{"compound": "monoclinic Ni₃CoTe₈", "space_group": "C2/m", "method": "r2SCAN+rVV10", "per-atom electron population of the occupied Ni(3d) states": 8.8, "E_F-referenced center of mass of the occupied Ni 3d partial DOS [eV]": -2.60, "per-atom electron population of the occupied Co(3d) states": 8.0, "E_F-referenced center of mass of the occupied Co 3d partial DOS [eV]": -1.86, "per-atom electron population of the occupied Te(5s) states": 1.9, "E_F-referenced center of mass of the occupied Te 5s partial DOS [eV]": -11.78}
{"compound": "orthorhombic Sc₅Sb", "space_group": "Cmmm", "method": "r²SCAN", "per-atom electron population of the occupied Sc(3d) states": 1.9, "E_F-referenced center of mass of the occupied Sc 3d partial DOS [eV]": -1.13, "per-atom electron population of the occupied Sb(5s) states": 1.6, "E_F-referenced center of mass of the occupied Sb 5s partial DOS [eV]": -10.25, "per-atom electron population of the occupied Sb(5p) states": 4.0, "E_F-referenced center of mass of the occupied Sb 5p partial DOS [eV]": -3.62}
{"compound": "monoclinic SrTe₂O₅", "space_group": "P2₁/c", "method": "r²SCAN", "per-atom electron population of the occupied Te(5s) states": 1.3, "tellurium 5s band centre (filled states only, valence band top at zero) [eV]": -7.90, "per-atom electron population of the occupied Te(5p) states": 1.9, "tellurium 5p band centre (filled states only, valence band top at zero) [eV]": -3.75, "per-atom electron population of the occupied O(2p) states": 5.0, "oxygen 2p band centre (filled states only, valence band top at zero) [eV]": -2.09}
{"compound": "RbVOF3", "space_group": "Pbam", "method": "r2SCAN+U", "per-atom electron population of the occupied Rb(4p) states": 6.0, "rubidium 4p band centre (filled states only, valence band top at zero) [eV]": -9.47, "per-atom electron population of the occupied V(3d) states": 2.9, "vanadium 3d band centre (filled states only, valence band top at zero) [eV]": -3.23, "per-atom electron population of the occupied O(2p) states": 4.6, "oxygen 2p band centre (filled states only, valence band top at zero) [eV]": -3.04}
{"compound": "Sb2TeS2", "space_group": "R3m", "method": "r2SCAN+rVV10", "per-atom electron population of the occupied Sb(5s) states": 1.9, "antimony 5s band centre (filled states only, valence band top at zero) [eV]": -8.48, "per-atom electron population of the occupied Sb(5p) states": 2.5, "per-atom electron population of the occupied Te(5s) states": 1.9, "tellurium 5s band centre (filled states only, valence band top at zero) [eV]": -11.04, "per-atom electron population of the occupied Te(5p) states": 4.1}
{"compound": "orthorhombic TiNbPd₄", "space_group": "Pmmm", "method": "r²SCAN", "per-atom electron population of the occupied Ti(3d) states": 2.7, "E_F-referenced center of mass of the occupied Ti 3d partial DOS [eV]": -2.03, "per-atom electron population of the occupied Nb(4d) states": 4.1, "E_F-referenced center of mass of the occupied Nb 4d partial DOS [eV]": -2.56, "per-atom electron population of the occupied Pd(4d) states": 9.2, "E_F-referenced center of mass of the occupied Pd 4d partial DOS [eV]": -3.36}
{"compound": "K2TlPaS4", "space_group": "P2/m", "method": "r2SCAN+rVV10", "per-atom electron population of the occupied Pa(5f) states": 1.7, "protactinium 5f band centre (filled states only, valence band top at zero) [eV]": -1.61, "per-atom electron population of the occupied S(3p) states": 4.6, "sulfur 3p band centre (filled states only, valence band top at zero) [eV]": -2.17}
{"compound": "trigonal SrNiCoF₆", "space_group": "P3̄1c", "method": "r2SCAN+U", "per-atom electron population of the occupied Ni(3d) states": 8.1, "nickel 3d band centre (filled states only, valence band top at zero) [eV]": -2.42, "per-atom electron population of the occupied Co(3d) states": 7.1, "cobalt 3d band centre (filled states only, valence band top at zero) [eV]": -2.03, "per-atom electron population of the occupied F(2p) states": 5.7, "fluorine 2p band centre (filled states only, valence band top at zero) [eV]": -3.82}
{"compound": "CoSnGe", "space_group": "F-43m", "method": "r²SCAN", "per-atom electron population of the occupied Ge(4s) states": 1.5, "E_F-referenced center of mass of the occupied Ge 4s partial DOS [eV]": -8.68, "per-atom electron population of the occupied Ge(4p) states": 2.8, "E_F-referenced center of mass of the occupied Ge 4p partial DOS [eV]": -3.80}
{"compound": "monoclinic Ca₈NiAg₂", "space_group": "C2/m", "method": "r²SCAN", "per-atom electron population of the occupied Ni(3d) states": 9.3, "E_F-referenced center of mass of the occupied Ni 3d partial DOS [eV]": -1.55, "per-atom electron population of the occupied Ag(4d) states": 9.9, "E_F-referenced center of mass of the occupied Ag 4d partial DOS [eV]": -5.12}
{"compound": "tetragonal Ag₅Zn₄In", "space_group": "P4/mmm", "method": "r²SCAN", "per-atom electron population of the occupied Ag(4d) states": 9.8, "E_F-referenced center of mass of the occupied Ag 4d partial DOS [eV]": -5.46, "per-atom electron population of the occupied Zn(3d) states": 10, "E_F-referenced center of mass of the occupied Zn 3d partial DOS [eV]": -7.90, "per-atom electron population of the occupied In(5s) states": 1.3, "E_F-referenced center of mass of the occupied In 5s partial DOS [eV]": -5.82}
{"compound": "monoclinic Cs₃LaAc₂Te₆", "space_group": "C2/m", "method": "r2SCAN+rVV10", "per-atom electron population of the occupied Ac(5f) states": 0.4, "actinium 5f band centre (filled states only, valence band top at zero) [eV]": -1.84, "per-atom electron population of the occupied Te(5s) states": 1.7, "tellurium 5s band centre (filled states only, valence band top at zero) [eV]": -9.54, "per-atom electron population of the occupied Te(5p) states": 4.8, "tellurium 5p band centre (filled states only, valence band top at zero) [eV]": -1.03}
{"compound": "monoclinic LaGeTe₃", "space_group": "P2₁/c", "method": "r2SCAN+rVV10", "per-atom electron population of the occupied La(5d) states": 1.8, "per-atom electron population of the occupied La(4f) states": 0.2, "lanthanum 4f band centre (filled states only, valence band top at zero) [eV]": -1.29, "per-atom electron population of the occupied Ge(4s) states": 1.4, "germanium 4s band centre (filled states only, valence band top at zero) [eV]": -9.16, "per-atom electron population of the occupied Ge(4p) states": 2.5}
{"compound": "orthorhombic Mg₅Tl₂", "space_group": "Ibam", "method": "r²SCAN", "per-atom electron population of the occupied Tl(6s) states": 1.7, "E_F-referenced center of mass of the occupied Tl 6s partial DOS [eV]": -7.21, "per-atom electron population of the occupied Tl(6p) states": 3.9, "E_F-referenced center of mass of the occupied Tl 6p partial DOS [eV]": -2.43}
{"compound": "monoclinic C₁₃H₁₆BNO₂", "space_group": "C2/c", "method": "r2SCAN+rVV10", "per-atom electron population of the occupied C(2p) states": 2.9, "carbon 2p band centre (filled states only, valence band top at zero) [eV]": -3.75, "per-atom electron population of the occupied H(1s) states": 0.7, "hydrogen 1s band centre (filled states only, valence band top at zero) [eV]": -4.57, "per-atom electron population of the occupied B(2p) states": 1.3, "boron 2p band centre (filled states only, valence band top at zero) [eV]": -4.03}
{"compound": "Ca4Mn3TiO10", "space_group": "P1", "method": "r2SCAN+U", "per-atom electron population of the occupied Mn(3d) states": 5.0, "E_F-referenced center of mass of the occupied Mn 3d partial DOS [eV]": -4.33, "per-atom electron population of the occupied Ti(3d) states": 2.1, "E_F-referenced center of mass of the occupied Ti 3d partial DOS [eV]": -5.30, "per-atom electron population of the occupied O(2p) states": 5.2, "E_F-referenced center of mass of the occupied O 2p partial DOS [eV]": -4.27}